- conversion of adsorbed N2H4 to adsorbed NH2NH plus adsorbed hydrogen on Rh(111) covered beforehand by 1.3 hfac per nm², 1.57 nm² cell, hfac: hexafluoroacetylacetonate: harmonic transition-state theory on r2SCAN+rVV10//rev-vdW-DF2 (remark: the same calculation in rev-vdW-DF2 missed its lab check on clean surfaces' barriers; the slab's lower magnetic state isn't used) log10 of the forward rate constant in s⁻¹ at 200 °C 3.2, log10 of the forward rate constant in s⁻¹ at 300 °C 5.0, log10 of the forward rate constant in s⁻¹ at 400 °C 6.3, log₁₀(k_−1/s⁻¹), reverse step, per site with θ = 1 for each reacting adsorbate, T = 300 °C 2.3
- dissociation of adsorbed N2O into adsorbed NO and N on Ru(0001) with 1.9 preadsorbed Cp ligands per nm², supercell area of 1.59 nm²: harmonic transition-state theory on rev-vdW-DF2 (remark: this method missed its lab check on clean surfaces' barriers) log10 of the forward rate constant in s⁻¹ at 200 °C 11.5, log10 of the forward rate constant in s⁻¹ at 300 °C 11.8, log10 of the forward rate constant in s⁻¹ at 400 °C 12.0, log₁₀(k_−1/s⁻¹), reverse step, per site with θ = 1 for each reacting adsorbate, T = 300 °C -6.0, common logarithm of the reaction probability per surface collision from the gas phase at 300 °C, layer blocking not included 0.0
- reaction Ru(EtCp)2* → Ru(EtCp)* + (EtCp)* on Al-terminated RuAl(100) precovered with 14.9 Al per nm², supercell area of 1.61 nm²: harmonic transition-state theory on RPBE//rev-vdW-DF2 (remark: the barrier may be too high, as the path starts above the reactants' lowest state; the layer is metastable; the path may rise further; only an estimate, as no saddle converged; may be too fast, as any rise to the separated fragments isn't counted; the reactant is unbound in this method, so this means little) log10 of the forward rate constant in s⁻¹ at 200 °C -12.4, log10 of the forward rate constant in s⁻¹ at 300 °C -7.9, log10 of the forward rate constant in s⁻¹ at 400 °C -4.8
- HCOOH* → HCO* + OH* on CH2CHCHCH2-precovered Mo(110) (1.8 CH2CHCHCH2/nm²), supercell area of 1.12 nm²: harmonic transition-state theory on optB88-vdW//rev-vdW-DF2 (remark: the same calculation in rev-vdW-DF2 missed its lab check on clean surfaces' barriers; the layer has a lower arrangement that the search missed) log10 of the forward rate constant in s⁻¹ at 200 °C 11.9, log10 of the forward rate constant in s⁻¹ at 300 °C 12.2, log10 of the forward rate constant in s⁻¹ at 400 °C 12.4, log₁₀(k_−1/s⁻¹), reverse step, per site with θ = 1 for each reacting adsorbate, T = 300 °C -1.6
- dissociation of adsorbed N2H4 to adsorbed NH2NH and H on Ir(111) with 1.9 preadsorbed acetylacetonate ligands per nm², 1.61 nm² cell, acac: acetylacetonate: harmonic transition-state theory on rev-vdW-DF2 (remark: this method missed its lab check on clean surfaces' barriers) log10 of the forward rate constant in s⁻¹ at 200 °C 6.7, log10 of the forward rate constant in s⁻¹ at 300 °C 7.6, log10 of the forward rate constant in s⁻¹ at 400 °C 8.2, log₁₀(k_−1/s⁻¹), reverse step, per site with θ = 1 for each reacting adsorbate, T = 300 °C 6.9
- H-transfer step AlH(N(CH3)3)* → Al(N(CH3)3)* + H* on the Al-terminated Ni2Al3(10-11) surface: harmonic transition-state theory on rev-vdW-DF2 (remark: this method missed its lab check on barriers) log10 of the forward rate constant in s⁻¹ at 200 °C 10.0, log10 of the forward rate constant in s⁻¹ at 300 °C 10.5, log10 of the forward rate constant in s⁻¹ at 400 °C 10.9, log₁₀(k_−1/s⁻¹), reverse step, per site with θ = 1 for each reacting adsorbate, T = 300 °C 7.7
- H atom transfer from adsorbed CH3CH2CH3 to the Al-terminated NiAl(100) surface, leaving CH3CH2CH2*: harmonic transition-state theory on RPBE//rev-vdW-DF2 (remark: the reactant is unbound in this method, so this means little) log10 of the forward rate constant in s⁻¹ at 200 °C 1.2, log10 of the forward rate constant in s⁻¹ at 300 °C 3.0, log10 of the forward rate constant in s⁻¹ at 400 °C 4.3
- elementary step SiH2Cl2* → SiHCl2* + H* on CoSi2(111) (Si termination) with N,N'-diisopropylacetamidinate pre-adsorbed at 1.3 per nm², 1.49 nm² cell, iPr-amd: N,N'-diisopropylacetamidinate: harmonic transition-state theory on optB88-vdW//rev-vdW-DF2 (remark: the same calculation in rev-vdW-DF2 missed its lab check on clean surfaces' barriers) log10 of the forward rate constant in s⁻¹ at 200 °C 3.4, log10 of the forward rate constant in s⁻¹ at 300 °C 5.0, log10 of the forward rate constant in s⁻¹ at 400 °C 6.0, log₁₀(k_−1/s⁻¹), reverse step, per site with θ = 1 for each reacting adsorbate, T = 300 °C -1.9, common logarithm of the reaction probability per surface collision from the gas phase at 300 °C, layer blocking not included -6.6
- CH3NH* → CH3N* + H* on Al/Cu-terminated η2-CuAl(001) (axes b < c < a): harmonic transition-state theory on r2SCAN+rVV10//rev-vdW-DF2 (remark: the same calculation in rev-vdW-DF2 missed its lab check on barriers) log10 of the forward rate constant in s⁻¹ at 200 °C -1.2, log10 of the forward rate constant in s⁻¹ at 300 °C 1.4, log10 of the forward rate constant in s⁻¹ at 400 °C 3.3, log₁₀(k_−1/s⁻¹), reverse step, per site with θ = 1 for each reacting adsorbate, T = 300 °C 7.1
- SiH3N(CH3)2(ad) → SiH2N(CH3)2(ad) + H(ad) on Ni/Si-terminated NiSi(111) precovered with CO at 8.6 × 10¹⁴ cm⁻², supercell area of 1.16 nm²: harmonic transition-state theory on RPBE//rev-vdW-DF2 (remark: the surface itself rearranges; the barrier may be too high, as the path starts above the reactants' lowest state; the layer rearranges into a higher form than its reference, and a lower one may exist; may be too fast, as any rise to the separated fragments isn't counted; the reactant is unbound in this method, so this means little) log10 of the forward rate constant in s⁻¹ at 200 °C -0.6, log10 of the forward rate constant in s⁻¹ at 300 °C 1.5, log10 of the forward rate constant in s⁻¹ at 400 °C 3.1
- NH3* + F* -> NH2* + HF* step on the Si-terminated Mo5Si3(110) slab: harmonic transition-state theory on RPBE//rev-vdW-DF2 (remark: a lower minimum lies just before the saddle) log10 of the forward rate coefficient in s⁻¹ per surface site at 200 °C, for unit coverages of the reactants -0.3, log10 of the forward rate coefficient in s⁻¹ per surface site at 300 °C, for unit coverages of the reactants 1.9, log10 of the forward rate coefficient in s⁻¹ per surface site at 400 °C, for unit coverages of the reactants 3.3